First-principles data

According to PET-OMat-S (machine-learned potential), monoclinic Nd2Ru2Al2C (neodymium ruthenium aluminum carbide) in C2/m, No. 12 has an isotropic shear modulus μ (Hill approximation) of 40.82 GPa, a modulus of elasticity (Hill average) of 106.6 GPa, a ν_VRH of 0.306, a longitudinal wave speed c_L in a polycrystal of 4.636 km/s, a shear sound speed (polycrystalline) of 2.452 km/s and a Debye temperature from elastic wave velocities of 303.4 K.
According to PET-OMAD-S+D3(BJ) (machine-learned potential), tetragonal Rb2ZnSnTe4 (rubidium zinc tin telluride) in I-42m, No. 121 (on the lattice of Rb2CdSnTe4) has an isotropic shear modulus μ (Hill approximation) of 13.84 GPa, a modulus of elasticity (Hill average) of 34.10 GPa, an elastic modulus C11 of 37.91 GPa, an elastic modulus C12 of 13.17 GPa, an elastic modulus C13 of 9.81 GPa and an elastic modulus C33 of 50.20 GPa.
At the PET-OMat-S (machine-learned potential) level, V9Re4 in R-3m shows an isotropic shear modulus μ (Hill approximation) of 71.26 GPa, a modulus of elasticity (Hill average) of 193.8 GPa, an elastic modulus C11 of 340.8 GPa, an elastic modulus C12 of 171.3 GPa, an elastic modulus C13 of 180.1 GPa and an elastic modulus C33 of 333.2 GPa.
According to MACE-MPA-0 (machine-learned potential), Y4AuHg in P4/mmm has an isotropic shear modulus μ (Hill approximation) of 23.53 GPa, a modulus of elasticity (Hill average) of 61.75 GPa, an elastic modulus C11 of 83.65 GPa, an elastic modulus C12 of 32.73 GPa, an elastic modulus C13 of 45.76 GPa and an elastic modulus C33 of 77.85 GPa.
At the PET-OMat-S+D3(BJ) (machine-learned potential) level, rhombohedral CdMgSeTe in R3m, No. 160 shows an isotropic shear modulus μ (Hill approximation) of 12.95 GPa, a modulus of elasticity (Hill average) of 35.29 GPa, an elastic modulus C11 of 66.08 GPa, an elastic modulus C12 of 35.02 GPa, an elastic modulus C13 of 29.77 GPa and an elastic modulus C33 of 64.28 GPa.
According to BEEF-vdW, TlCuSe in P63/mmc (remark: doubtful: differences from other cells or methods may come from unequal k-meshes, smearings or other settings) has an isotropic shear modulus μ (Hill approximation) of 17.19 GPa, a modulus of elasticity (Hill average) of 44.69 GPa, an elastic modulus C11 of 80.07 GPa, an elastic modulus C12 of 39.74 GPa, an elastic modulus C13 of 20.09 GPa and an elastic modulus C33 of 41.84 GPa.
At the PET-OMat-S (machine-learned potential) level, monoclinic Sr2YScAg4Zn4 in C2/m, No. 12 shows an isotropic shear modulus μ (Hill approximation) of 17.18 GPa, a modulus of elasticity (Hill average) of 45.97 GPa, a ν_VRH of 0.338, a longitudinal wave speed c_L in a polycrystal of 3.434 km/s, a shear sound speed (polycrystalline) of 1.700 km/s and a Debye temperature from elastic wave velocities of 198.8 K.
At the rVV10 level, trigonal W4S7Te in P3m1, No. 156 shows an isotropic shear modulus μ (Hill approximation) of 37.77 GPa, a modulus of elasticity (Hill average) of 93.00 GPa, an elastic modulus C11 of 212.0 GPa, an elastic modulus C12 of 47.00 GPa and an elastic modulus C13 of 13.40 GPa.
According to PET-OMat-S (machine-learned potential), orthorhombic La-Pt-Au compound La4Pt3Au in Pmm2, No. 25 has an isotropic shear modulus μ (Hill approximation) of 17.38 GPa, a modulus of elasticity (Hill average) of 48.50 GPa, a ν_VRH of 0.395, a longitudinal wave speed c_L in a polycrystal of 3.072 km/s, a shear sound speed (polycrystalline) of 1.279 km/s and a Debye temperature from elastic wave velocities of 145.2 K.
According to HSE06 hybrid DFT, Mg4La4CdHg3In4 in P-43m (remark: doubtful: differences from other cells or methods may come from unequal k-meshes, smearings or other settings) has an isotropic shear modulus μ (Hill approximation) of 14.39 GPa, a modulus of elasticity (Hill average) of 39.40 GPa, an elastic modulus C11 of 65.61 GPa, an elastic modulus C12 of 42.58 GPa and an elastic modulus C44 of 16.69 GPa.
At the MACE-MPA-0 (machine-learned potential) level, cubic Sn7Te (tin telluride) in Fm-3m, No. 225 shows an isotropic shear modulus μ (Hill approximation) of 4.88 GPa, a modulus of elasticity (Hill average) of 14.16 GPa, an elastic modulus C11 of 48.41 GPa, an elastic modulus C12 of 47.22 GPa, an elastic modulus C44 of 13.54 GPa and a ν_VRH of 0.450.
According to DFT (PBEsol), orthorhombic Fe-Pt-Al compound Fe3Pt4Al in Pmmm, No. 47 has an isotropic shear modulus μ (Hill approximation) of 97.63 GPa, a modulus of elasticity (Hill average) of 255.6 GPa, a ν_VRH of 0.309, a longitudinal wave speed c_L in a polycrystal of 4.877 km/s, a shear sound speed (polycrystalline) of 2.563 km/s and a Debye temperature from elastic wave velocities of 357.4 K.
According to rVV10, MgZn2Cl6 in C2/m (on the lattice of MgMn2Cl6) has an isotropic shear modulus μ (Hill approximation) of 10.65 GPa, a modulus of elasticity (Hill average) of 27.52 GPa and a ν_VRH of 0.291.
At the PET-MAD-S 1.6 (machine-learned potential) level, rhombohedral NaZnF3 (sodium zinc fluoride) in R3c, No. 161 shows an isotropic shear modulus μ (Hill approximation) of 30.76 GPa, a modulus of elasticity (Hill average) of 81.72 GPa, an elastic modulus C11 of 129.8 GPa, an elastic modulus C12 of 67.50 GPa, an elastic modulus C13 of 59.12 GPa and an elastic modulus C33 of 95.82 GPa.
At the PET-MAD-S 1.6 (machine-learned potential) level, YAlC in Cmcm shows an isotropic shear modulus μ (Hill approximation) of 82.48 GPa, a modulus of elasticity (Hill average) of 192.2 GPa, a ν_VRH of 0.165, a longitudinal wave speed c_L in a polycrystal of 6.897 km/s, a shear sound speed (polycrystalline) of 4.368 km/s and a Debye temperature from elastic wave velocities of 563.3 K.
At the PET-OMat-S (machine-learned potential) level, Ti6Ga2C in P4/mmm shows an isotropic shear modulus μ (Hill approximation) of 67.03 GPa, a modulus of elasticity (Hill average) of 171.0 GPa, an elastic modulus C11 of 225.2 GPa, an elastic modulus C12 of 85.81 GPa, an elastic modulus C13 of 87.51 GPa and an elastic modulus C33 of 177.5 GPa.